Computed values

* C16H6CoN10 (P21/c): r2SCAN+rVV10 gap slope with pressure 13.9 meV/GPa, calculated gap slope with log volume -0.17 eV, calculated least direct gap slope with log volume -0.27 eV, log moment slope with log volume 0.00, hydrostatic bulk modulus 12.0 GPa
* AcIrF$_7$ (P2$_1$): r²SCAN energy of formation -2.94 eV per atom